According to DFT-HSE06, wurtzite GaN co-doped with Sr (8.33% of cation sites) and Hf (8.33% of cation sites) (stress-free, one quasi-random Ga40Sr4Hf4N48 cell) (remark: not checked against measurements) has a thickness-mode electromechanical coupling coefficient kt² of 2.5 %. At the r2SCAN+rVV10 level, Zr-doped wurtzite ZnO with Zr on 2.08% of cation sites and charge-compensating vacancies on 2.08% of cation sites (stress-free, one quasi-random Zn46ZrO48 cell) (remark: not checked against measurements) shows a thickness-mode electromechanical coupling coefficient kt² of 9.8 %. At the DFT-r2SCAN level, wurtzite Zn0.67Mg0.33O with Ga on 4.17% of the cation sites and compensating vacancies on 2.08% of the cation sites (stress-free, one quasi-random Zn29Mg16Ga2O48 cell) (remark: not checked against measurements) shows a thickness-mode electromechanical coupling coefficient kt² of 13.0 %. According to DFT (LDA), P-doped wurtzite GaN (8.33% anion substitution) (stress-free, Ga48P4N44 cell) (remark: not checked against measurements) has a thickness-mode electromechanical coupling coefficient kt² of 1.4 %. According to DFT (LDA), w-GaN with Ca at 18.8% of the metal sites and charge-balancing vacancies at 6.25% of the N sites (stress-free, one quasi-random Ga39Ca9N45 cell) (remark: not checked against measurements; the gap is narrow, which makes responses unsure) has a thickness-mode electromechanical coupling coefficient kt² of 4.6 %. According to DFT-HSE06, wurtzite ZnO with Mn on 4.17% of the cation sites (stress-free, one quasi-random Zn46Mn2O48 cell) (remark: not checked against measurements) has a thickness-mode electromechanical coupling coefficient kt² of 7.2 %. According to DFT-r2SCAN, calcium-doped wurtzite ZnS (4.17% of cation sites) (stress-free, one quasi-random Zn46Ca2S48 cell) (remark: not checked against measurements) has a thickness-mode electromechanical coupling coefficient kt² of 0.7 %. At the DFT-PBEsol level, wurtzite GaN with Mg on 16.7% of the cation sites and Ti on 16.7% of the cation sites ((0001) film at +2% biaxial strain, one quasi-random Ga32Mg8Ti8N48 cell) (remark: not checked against measurements) shows a thickness-mode electromechanical coupling coefficient kt² of 8.3 %. According to DFT-PBEsol, wurtzite GaN with Mg on 8.33% of the cation sites and Si on 8.33% of the cation sites ((0001) film at +2% biaxial strain, one quasi-random Ga40Mg4Si4N48 cell) (remark: not checked against measurements) has a thickness-mode electromechanical coupling coefficient kt² of 3.3 %. According to DFT-r2SCAN, wurtzite Al0.67Sc0.33N co-doped with Ca (4.17% of cation sites) and Hf (4.17% of cation sites) (stress-free, one quasi-random Al28Sc16Hf2Ca2N48 cell) (remark: the same calculation in r2SCAN+rVV10 missed its lab check) has a thickness-mode electromechanical coupling coefficient kt² of 20.8 %. According to DFT-HSE06, cadmium-doped wurtzite ZnS (4.17% of cation sites) (stress-free, one quasi-random Zn46Cd2S48 cell) (remark: not checked against measurements) has a thickness-mode electromechanical coupling coefficient kt² of 0.3 %.